Computed values

Q: What does r2SCAN meta-GGA give for CrWB8 (space group P2/m) (1 + 1 superlattice)?
A: The mean separation ⟨d⟩ between chromium and its 12 closest neighbors is 2.192 angstrom and the mean separation ⟨d⟩ between tungsten and its 12 closest neighbors is 2.264 angstrom.